Computed values

## Hf2TiS5Se, sheet
DFT-r2SCAN results
cell parameter a: 3.605 angstrom
length of lattice vector b: 18.70 angstrom
thickness t measured between outermost atomic centres: 3.047 angstrom

## AgBC$_{4}$N$_{4}$ (P$\bar{4}$3m, No. 215), point defect Ru$_{Ag}$, site fraction 1/4
DFT-r2SCAN results
cell parameter a: 5.691 angstrom
average bond length at the dopant site (4 nearest neighbors): 2.066 angstrom
ΔV/V (per-atom volumes): -2.717 %

## AgCu$_{3}$ (P4/mmm, No. 123), point defect V$_{Cu}^{0}$ (next to 4 Ag and 8 Cu), calculated in a cell of 32 atoms
r2SCAN+SOC results
density of states within about 0.4 eV of the Fermi energy: 0.284 states/eV per atom

## Rh2NiInB (P4/mmm)
DFT-HSE06 results
density of states within about 0.4 eV of the Fermi energy: 0.156 states/eV per atom

## Ti$_{3}$Rh(0 0 1) surface (Cmcm, No. 63), thickness t = 13.1 Å
r2SCAN+SOC results
density of states within about 0.2 eV of the Fermi energy: 1.051 states/eV per atom

## Hf$_{3}$Ti$_{2}$Sb$_{3}$ (P6$_{3}$/mcm, No. 193), point defect Hf$_{Ti}^{0}$, 32-atom host supercell, chemical potentials taken from the elemental phases
DFT-r2SCAN results
formation enthalpy: 0.34 eV

## MnRu$_{2}$As(1 1 0) surface (Fm$\bar{3}$m, No. 225), thickness t = 8.4 Å
DFT-PBEsol results
average nearest-neighbor distance ⟨d$_{NN}$⟩: 2.497 angstrom
vertical distance between the film's topmost and bottommost nuclei: 6.596 angstrom
shortest interatomic contact: 2.425 angstrom

## MgSb$_{4}$Te$_{7}$ (P$\bar{3}$m1, No. 164), point defect V$_{Mg}^{0}$, calculated in a cell of 48 atoms
TASK results
calculated width of the largest electronic gap close to E$_{F}$: 0.355 eV
calculated energy separation between the highest filled and lowest empty states: 0.000 eV

## Sc$_{3}$Zr$_{2}$N$_{4}$(10$\bar{1}$1) surface (R$\bar{3}$m, No. 166), thickness t = 5.5 Å
r2SCAN+SOC results
WF: 3.54 eV

## Ca2Ag7AuP4 (Pm)
DFT-PBEsol results
density of states within about 0.4 eV of the Fermi energy: 0.176 states/eV per atom

## Ti$_{2}$Ta$_{2}$Zn(0 1 0) surface (Fmmm, No. 69), thickness t = 4.3 Å
DFT-r2SCAN results
WF: 4.26 eV

## ScZrP$_{2}$(11$\bar{2}$0) surface (R$\bar{3}$m, No. 166), thickness t = 7.4 Å
r2SCAN+SOC results
remark: doubtful: it includes the strain energy of another functional's geometry
surface energy γ: 1.66 J/m²

## NbPt$_{3}$Ni$_{8}$ (P3m1, No. 156), point defect B$_{i}^{0}$, calculated in a cell of 36 atoms
DFT-r2SCAN results
density of states within about 0.4 eV of the Fermi energy: 0.969 states/eV per atom
degree of spin polarisation around E$_{F}$: -43.39 %
total magnetization of the cell: 13.09 Bohr magnetons
maximum site-projected spin moment: 0.784 Bohr magnetons

## ScNbGe (I4/mmm), (001) surface, 7.4 Å film
r2SCAN+SOC results
calculated E$_{gap}$: 0.00 eV

## TiTaCu(1 0 0) surface (P4/nmm, No. 129), thickness t = 4.8 Å
DFT-r2SCAN results
surface energy γ: 2.32 J/m²

## Sc$_{3}$CuO$_{6}$ (P$\bar{1}$, No. 2)
DFT-HSE06 results
calculated E$_{gap}$: 2.19 eV